Calculated properties

According to AM05, MnRh2Ga (Fm-3m) (remark: doubtful: it includes the strain energy of another functional's geometry) has an E_f of -0.49 eV/atom. According to optB88-vdW, CrCo3S4 (P-43m, No. 215) ((001) plane strained biaxially by +1%) (remark: doubtful: the average over energy may be far from the value at the Fermi level itself, and can even change the other way) has an electronic density of states near the Fermi level (within about 0.2 eV) of 0.958 states/eV per atom. At the rev-vdW-DF2 level, As4Se2S3 (C2/c, No. 15) (remark: doubtful) shows a k at 589 nm of 1.576. According to r2SCAN, LiBiSi2O6 (R3, No. 146) has a calculated smallest direct gap of 4.277 eV. According to LDA, ReB3 (R-3m, No. 166) ((0001) plane strained biaxially by -1.5%) has an electronic density of states near the Fermi level (within about 0.2 eV) of 0.303 states/eV per atom. At the PET-OMat-S (machine-learned potential) level, TaAu6Ni (P4/mmm) shows an elastic stiffness coefficient c44 of 28.99 GPa, a maximum zone-centre phonon frequency ω_max of the modelled cell of 154.7 cm⁻¹, a polycrystalline Poisson's ratio ν (Hill average) of 0.456, a longitudinal wave velocity of the polycrystalline aggregate of 3.101 km/s, a transverse elastic wave velocity in the polycrystal of 0.878 km/s and a Debye temperature ΘD from the average sound velocity of 115.7 K. According to MGGAC, AcFeO6Cl (P312) has a net magnetization of 0.22 μ_B/atom. At the PET-OMat-S (machine-learned potential) level, Ta2Co3NiSi4 (P-4m2) (remark: without LO-TO splitting) shows a top zone-centre optical mode of 539 cm⁻¹.